- reaction CH4* → CH3* + H* on Si-terminated ZrSi2(021) (axes c < a < b): harmonic transition-state theory on optB88-vdW//rev-vdW-DF2 (remark: the same calculation in rev-vdW-DF2 missed its lab check on barriers) base-10 logarithm of the forward reaction rate constant in s⁻¹ at 200 °C -2.3, base-10 logarithm of the forward reaction rate constant in s⁻¹ at 300 °C -0.3, base-10 logarithm of the forward reaction rate constant in s⁻¹ at 400 °C 1.2, log10 of the reverse rate coefficient in s⁻¹ per surface site at 300 °C, for unit coverages of the reacting species -4.1, reactive sticking coefficient at 300 °C (log10) -11.3
- the reaction SiBrCH3* → SiCH3* + Br* on Si-terminated NbSi2(10-12): harmonic transition-state theory on rev-vdW-DF2 (remark: this method missed its lab check on barriers; the saddle has no imaginary mode on a rigid slab; the surface itself rearranges) base-10 logarithm of the forward reaction rate constant in s⁻¹ at 200 °C 12.2, base-10 logarithm of the forward reaction rate constant in s⁻¹ at 300 °C 12.2, base-10 logarithm of the forward reaction rate constant in s⁻¹ at 400 °C 12.3, log10 of the reverse rate coefficient in s⁻¹ per surface site at 300 °C, for unit coverages of the reacting species 3.9